WS2 (space group P42/mnm) by DFT-PBEsol -> density 7.624 g/cm³, mean nearest-neighbor separation 2.356 angstrom, cell length a 5.836 angstrom, length of lattice vector c 3.171 angstrom, mean bond length between the S site and its 3 nearest neighbours 2.370 angstrom; vs observed: WS2 (tungstenite, P63/mmc): density = 7.7325 g/cm³ (X-ray)
14H-silicon carbide (space group P3m1), under biaxial strain of +1.5% in the (10-10) plane by GFN1-xTB (tight binding) -> electron band mass 0.63 m0; vs observed: unstrained SiC (phase not stated): electron mass = 0.6 m_e (mean value)
L10 NiZn by DFT-PBEsol -> density 8.944 g/cm³, mean nearest-neighbor separation 2.485 angstrom, cell length a 2.669 angstrom, length of lattice vector c 3.234 angstrom, mean bond length between the Zn site and its 12 nearest neighbours 2.546 angstrom; vs observed: a = 2.76, c = 3.22 Å (β1, tetragonal AuCu type)
Sn<sub>4</sub>S<sub>3</sub>Se<sub>5</sub> (space group Cm) by SevenNet-l3i5+D3(BJ) (machine-learned potential) -> min. optical phonon freq. at Γ (imag. as negative) 25.27 cm⁻¹